Calculated properties

[r2SCAN+rVV10] B3H12KZn (#146): net magnetization = 0.00 μB/atom
[DFT-r2SCAN] Be2CuTi (#166): net magnetization = 0.23 μB/atom
[DFT-r2SCAN] SSeZr (#156): net magnetization = 0.00 μB/atom
[DFT-r2SCAN] MgSb2 (#164): net magnetization = 0.00 μB/atom
[r2SCAN+rVV10] Au3Cd5 (#140): net magnetization = 0.00 μB/atom
[DFT-r2SCAN] CdRu2Te (#225): net magnetization = 0.00 μB/atom
[r2SCAN+rVV10] IO4TaTi (#25): net magnetization = 0.00 μB/atom
[DFT-r2SCAN] Li3NO3W (#31): net magnetization = 0.00 μB/atom